Simulation summary

We ran r2SCAN meta-GGA on an O atom (bonded to 2 Ga and 1 Zn; 3.51 Å from the defect) at interstitial H (charge -1; as a hydroxyl; nearest metals Ga at 2.4 Å, In at 2.7 Å, In at 2.8 Å, Ga at 3.1 Å and Zn at 3.4 Å) in amorphous In-Ga-Zn oxide (In:Ga:Zn = 1:3:2) (remark: not checked against measurements; a learned potential made the glass; metals trap two of the electrons, and in HSE06 such forms are almost never as stable as charge +1; without the cell's charged background, about 0.2 eV higher per unit of positive charge; with the core hole its sign may differ) and found that its initial-state O 1s core-level binding energy shift relative to the O average in the defect-free film is 0.17 eV and its defect-induced initial-state shift in the O 1s binding energy of the same atom is 0.12 eV.
We ran r2SCAN meta-GGA on an O atom (bonded to 1 In, 1 Ga and 1 Zn; 3.01 Å from the defect) at interstitial H (charge -1; as H on metal; nearest metals In at 1.8 Å, In at 2.8 Å, Ga at 3.0 Å, Zn at 3.2 Å and In at 3.3 Å) in a-InGaZnO4 (low density, 5.24 g/cc) (remark: not checked against measurements; a learned potential made the glass; usually not the lowest form at this charge; includes a lasting rearrangement of the glass; without the cell's charged background, about 0.2 eV higher per unit of positive charge; with the core hole its sign may differ) and found that its initial-state O 1s core-level binding energy shift relative to the O average in the defect-free film is -0.27 eV and its defect-induced initial-state shift in the O 1s binding energy of the same atom is 0.02 eV.
We ran r2SCAN meta-GGA on an O atom (bonded to 4 In and 1 Ga; to 3 In and 1 Ga without the defect; 3.53 Å from the defect) at interstitial H (charge -1; as a hydroxyl; nearest metals Zn at 2.3 Å, In at 2.6 Å, In at 2.8 Å, Zn at 2.9 Å and In at 2.9 Å) in amorphous 5:1:6 indium-gallium-zinc oxide (remark: not checked against measurements; a learned potential made the glass; it may ionize in a larger cell; metals trap two of the electrons, and in HSE06 such forms are almost never as stable as charge +1; without the cell's charged background, about 0.2 eV higher per unit of positive charge; with the core hole its sign may differ) and found that its initial-state O 1s core-level binding energy shift relative to the O average in the defect-free film is -0.18 eV and its defect-induced initial-state shift in the O 1s binding energy of the same atom is -0.27 eV.
We ran r2SCAN meta-GGA on an O atom (bonded to 3 In; 2.67 Å from the defect) at interstitial H (charge -1; as H on metal; nearest metals In at 1.8 Å, In at 1.9 Å, Ga at 2.8 Å, In at 3.4 Å and Ga at 3.5 Å) in amorphous 2:1:1 indium-gallium-zinc oxide (remark: not checked against measurements; a learned potential made the glass; usually not the lowest form at this charge; without the cell's charged background, about 0.2 eV higher per unit of positive charge; with the core hole its sign may differ) and found that its initial-state O 1s core-level binding energy shift relative to the O average in the defect-free film is -0.67 eV and its defect-induced initial-state shift in the O 1s binding energy of the same atom is -0.16 eV.
When an O atom (bonded to 2 Ga and 1 Zn; 2.61 Å from the defect) at interstitial H (charge -1; as H on metal; nearest metals Ga at 1.6 Å, Zn at 2.6 Å, Zn at 2.9 Å, Zn at 3.0 Å and Zn at 3.0 Å) in amorphous In-Ga-Zn oxide (In:Ga:Zn = 1:1:4) is calculated with r2SCAN meta-GGA (remark: not checked against measurements; a learned potential made the glass; usually not the lowest form at this charge; without the cell's charged background, about 0.2 eV higher per unit of positive charge; with the core hole its sign may differ), the initial-state O 1s core-level binding energy shift relative to the O average in the defect-free film is 0.14 eV and the defect-induced initial-state shift in the O 1s binding energy of the same atom is -0.09 eV.
When an O atom (bonded to 1 In and 2 Ga; 3.95 Å from the defect) at an O vacancy holding two H (charge +2; as one H on metal and a hydroxyl; the missing O was bonded to 2 In, 1 Ga and 1 Zn; nearest metals Zn at 2.0 Å, Ga at 2.1 Å, In at 2.5 Å, In at 2.9 Å and Ga at 3.2 Å) in amorphous 1:2:1 indium-gallium-zinc oxide is calculated with r2SCAN meta-GGA (remark: not checked against measurements; a learned potential made the glass; without the cell's charged background, about 0.2 eV higher per unit of positive charge; with the core hole its sign may differ), the initial-state O 1s core-level binding energy shift relative to the O average in the defect-free film is 0.32 eV and the defect-induced initial-state shift in the O 1s binding energy of the same atom is -0.09 eV.
When an O atom (bonded to 4 In; 3.90 Å from the defect) at interstitial H (charge +1; as a hydroxyl; nearest metals Ga at 2.4 Å, In at 2.6 Å, In at 2.9 Å, In at 3.1 Å and In at 3.3 Å) in amorphous 10:1:1 indium-gallium-zinc oxide is calculated with r2SCAN meta-GGA (remark: not checked against measurements; a learned potential made the glass; includes a lasting rearrangement of the glass; without the cell's charged background, about 0.2 eV higher per unit of positive charge; with the core hole its sign may differ), the initial-state O 1s core-level binding energy shift relative to the O average in the defect-free film is -0.36 eV and the defect-induced initial-state shift in the O 1s binding energy of the same atom is -0.01 eV.
When an O atom (bonded to 2 In and 1 Zn; 2.46 Å from the defect) at an O vacancy holding two H (charge +2; as one H on metal and a hydroxyl; the missing O was bonded to 1 In and 3 Zn; nearest metals Zn at 1.7 Å, Zn at 2.2 Å, Zn at 2.2 Å, In at 2.5 Å and Zn at 3.0 Å) in amorphous 2:1:3 indium-gallium-zinc oxide is calculated with r2SCAN meta-GGA (remark: not checked against measurements; a learned potential made the glass; without the cell's charged background, about 0.2 eV higher per unit of positive charge; with the core hole its sign may differ), the initial-state O 1s core-level binding energy shift relative to the O average in the defect-free film is -0.18 eV and the defect-induced initial-state shift in the O 1s binding energy of the same atom is 0.37 eV.
We ran r2SCAN meta-GGA on an O atom (bonded to 4 In; 3.69 Å from the defect) at interstitial H (charge +1; as a hydroxyl; nearest metals In at 2.5 Å, In at 2.5 Å, In at 2.7 Å, In at 2.8 Å and In at 2.9 Å) in In2O3 in the amorphous phase (remark: not checked against measurements; a learned potential made the glass; without the cell's charged background, about 0.2 eV higher per unit of positive charge; with the core hole its sign may differ) and found that its initial-state O 1s core-level binding energy shift relative to the O average in the defect-free film is 0.30 eV and its defect-induced initial-state shift in the O 1s binding energy of the same atom is 0.10 eV.
We ran r2SCAN meta-GGA on an O atom (bonded to 2 In and 1 Ga; 3.33 Å from the defect) at an O vacancy (charge 0; the missing O was bonded to 2 In and 2 Ga; nearest metals Ga at 1.5 Å, Ga at 1.9 Å, In at 2.4 Å, In at 2.5 Å and Zn at 3.5 Å) in amorphous 4:2:3 indium-gallium-zinc oxide (remark: not checked against measurements; a learned potential made the glass; it may ionize in a larger cell; with the core hole its sign may differ) and found that its initial-state O 1s core-level binding energy shift relative to the O average in the defect-free film is -0.29 eV and its defect-induced initial-state shift in the O 1s binding energy of the same atom is 0.15 eV.
When an O atom (bonded to 1 In and 2 Ga; to 2 In and 2 Ga without the defect; 2.96 Å from the defect) at an O vacancy holding one H (charge +1; as H on metal; the missing O was bonded to 1 In and 2 Ga; nearest metals Ga at 1.8 Å, Ga at 2.2 Å, In at 2.5 Å, Ga at 2.8 Å and In at 3.6 Å) in amorphous In-Ga oxide (In:Ga = 1:1) is calculated with r2SCAN meta-GGA (remark: not checked against measurements; a learned potential made the glass; without the cell's charged background, about 0.2 eV higher per unit of positive charge; with the core hole its sign may differ), the initial-state O 1s core-level binding energy shift relative to the O average in the defect-free film is 0.03 eV and the defect-induced initial-state shift in the O 1s binding energy of the same atom is 0.10 eV.
We ran r2SCAN meta-GGA on an O atom (bonded to 2 Ga and 1 Zn; 2.83 Å from the defect) at an O vacancy holding one H (charge +1; as H on metal; the missing O was bonded to 1 In and 2 Ga; nearest metals Ga at 1.9 Å, In at 2.5 Å, Ga at 2.9 Å, Ga at 2.9 Å and Ga at 3.3 Å) in amorphous In-Ga-Zn oxide (In:Ga:Zn = 1:4:1) (remark: not checked against measurements; a learned potential made the glass; without the cell's charged background, about 0.2 eV higher per unit of positive charge; with the core hole its sign may differ) and found that its initial-state O 1s core-level binding energy shift relative to the O average in the defect-free film is 0.26 eV and its defect-induced initial-state shift in the O 1s binding energy of the same atom is 0.03 eV.
We ran r2SCAN meta-GGA on an O atom (bonded to 2 In and 1 Ga; 2.74 Å from the defect) at an O vacancy holding one H (charge +1; as H on metal; the missing O was bonded to 3 In and 1 Ga; nearest metals Ga at 2.0 Å, In at 2.3 Å, In at 2.4 Å, In at 2.5 Å and In at 2.9 Å) in amorphous 3:1:1 indium-gallium-zinc oxide (remark: not checked against measurements; a learned potential made the glass; without the cell's charged background, about 0.2 eV higher per unit of positive charge; with the core hole its sign may differ) and found that its initial-state O 1s core-level binding energy shift relative to the O average in the defect-free film is 0.22 eV and its defect-induced initial-state shift in the O 1s binding energy of the same atom is 0.28 eV.
When an O atom (bonded to 1 In and 2 Ga; 3.47 Å from the defect) at an O vacancy (charge +2; the missing O was bonded to 2 In and 1 Zn; nearest metals Zn at 2.0 Å, In at 2.3 Å, In at 2.6 Å, Ga at 3.2 Å and Zn at 3.3 Å) in amorphous In-Ga-Zn oxide (In:Ga:Zn = 3:1:2) is calculated with r2SCAN meta-GGA (remark: not checked against measurements; a learned potential made the glass; without the cell's charged background, about 0.2 eV higher per unit of positive charge; with the core hole its sign may differ), the initial-state O 1s core-level binding energy shift relative to the O average in the defect-free film is 0.52 eV and the defect-induced initial-state shift in the O 1s binding energy of the same atom is 0.05 eV.
We ran r2SCAN meta-GGA on an O atom (bonded to 2 In and 2 Zn; 2.94 Å from the defect) at interstitial H (charge +1; as a hydroxyl; nearest metals Zn at 2.2 Å, Zn at 2.3 Å, In at 2.7 Å, In at 2.8 Å and Zn at 2.9 Å) in a-InZnO (In:Zn = 1:3) (remark: not checked against measurements; a learned potential made the glass; without the cell's charged background, about 0.2 eV higher per unit of positive charge; with the core hole its sign may differ) and found that its initial-state O 1s core-level binding energy shift relative to the O average in the defect-free film is 0.02 eV and its defect-induced initial-state shift in the O 1s binding energy of the same atom is 0.05 eV.